DFT results

A surface Si atom (bonded to 3 Si, and to Cl of the adsorbate; 0.3 Å below the adsorbate-free surface's top heavy atom) beside reacted SiHCl3 (split into Cl2HSi (on Si) and Cl (on Si)) on Si(100)-p(2×2) (clean, buckled dimers) (at a coverage of 0.85/nm²) was studied in r2SCAN+rVV10 (remark: other products may be lower), where its shortest Si-Si bond distance equals 2.36 angstrom, its maximum bond distance r_max(Si–Si) equals 2.41 angstrom and its silicon–chlorine bond distance to the adsorbate equals 2.08 angstrom.